Task: estimate the LAK on r2SCAN geometries result for an O atom (bonded to 2 In and 1 Zn; 3.64 Å from the defect) at an O vacancy (charge 0; the missing O was bonded to 1 In and 2 Zn; nearest metals Zn at 1.6 Å, In at 1.8 Å, Zn at 2.1 Å, Zn at 3.8 Å and In at 4.0 Å) in amorphous InGaZnO₄ with a low mass density of 5.24 g cm⁻³ (remark: such values missed their lab check; a learned potential made the glass).
Answer: ¹⁷O quadrupolar coupling constant C_Q 2.07 MHz